Calculated properties

Crystal  Symmetry  Case  Method  V/N [Å³/atom]
K2BaPtO4  I-4m2  +2% biaxial strain in the (001) plane  BEEF-vdW  18.9